alpha-Al2O3 (No. 167), Ca_{Al}–Cl_{O} by r²SCAN => transition level above valence band (+2/+1) -0.28 eV, transition level above valence band (+1/0) 0.22 eV
Bi2Ge2Te5 (P-3m1) by r²SCAN+rVV10 => layer electron affinity 4.63 eV, layer thickness between outermost nuclei 14.97 Å, layer strain when freed -0.4 %, layer spacing in the crystal 17.89 Å, shortest contact between layers 3.88 Å
Ba2TiGe2O8(110) slab (No. 100), GeO termination above 2 O, from the bulk band edges by r²SCAN => ionization potential 6.86 eV
InSbS3 (Pnma), Eu on Sb's site, in the growth that favours it most by r²SCAN+rVV10 with HSE06 band edges => formation energy with Fermi level at valence band top (charge +1) 0.65 eV, formation energy with Fermi level at valence band top (charge 0) 0.60 eV, formation energy with Fermi level at valence band top (charge -1) 1.59 eV
Y2BiO2(001) slab (No. 139), half a layer of Bi termination above Y by r²SCAN => outer atoms move out from slab middle (Bi) -0.05 Å
B19 TiAu (Pmma), (101) surface, ending in half a plane of Au over Au and, on the other side, ending in half a plane of Au over Ti by r²SCAN => mean surface energy 1.95 J/m², mean tensile surface stress averaged over directions 1.0 N/m
Sc2SeS2 (No. 71), point defect Se_{S}, in the growth regime where the defect forms most readily by r²SCAN with HSE06 band edges => formation energy with Fermi level in mid gap 0.06 eV
CsNbB2O6 (No. 31), point defect F_{O}, Wyckoff site 2a, (x, y, z) = (0, 0.94, 0.39), atomic chemical potentials minimizing the defect formation energy by r²SCAN with HSE06 band edges (remark: further charges may be stable; Its formation energy is below zero at every Fermi level, so either the crystal takes up this defect in bulk, or a competing phase that would limit it isn't listed) => formation energy with Fermi level in mid gap -1.42 eV
YPdSi2(001) slab (No. 62), Si termination above Y by r²SCAN => work function 3.99 eV
C12H18Al2Cl6S2 (C2/c) by r²SCAN+rVV10 => volume 12.9 Å³ per atom
alpha-ZnP2O6(010) slab, 2 O termination above Zn, from the bulk band edges by r²SCAN => ionization potential 10.16 eV
MoS2 (No. 160) by r²SCAN+rVV10 => exfoliation energy 22.3 meV/Å², exfoliation energy 65 meV/atom, layer ionisation energy 6.15 eV, layer electron affinity 4.41 eV
BaMgSi(001) slab (No. 62), Ba termination above Si, from the bulk band edges by r²SCAN (remark: The ionisation energy lies outside the usual range, so it may be wrong) => electron affinity 0.99 eV
Mg3ZnO4 (Pm-3m), N on O's site, site 3d at 0.5 0 0 by r²SCAN with HSE06 band edges => unpaired electrons (charge 0) 1, unpaired electrons (charge -1) 0.00
BaCuSeF(101) slab (No. 129), Ba termination above CuF, from the bulk band edges by r²SCAN => electron affinity 0.43 eV
CaAu3Ga (Pa-3) by r²SCAN => nearest neighbours (Au–Ga) 2.58 Å, nearest neighbours (Ca–Au) 3.12 Å